r2SCAN+rVV10 run on OH-terminated α-cristobalite SiO2(101), 4.9 single SiOH/nm², reaction O-H* + SiH2I2 → O-SiH2I* + HI (first ligand exchange), lateral cell area of 1.63 nm² finished: transition-state interatomic distance of the H–I bond made in the reaction = 2.58 Å, transition-state interatomic distance of the Si–O bond made in the reaction = 1.81 Å, d(O–H) at the TS (bond cleaved) = 0.99 Å, d(Si–I) at the TS (bond cleaved) = 2.94 Å, lower bound on ν‡ (imaginary mode, absolute value) = 65 1/cm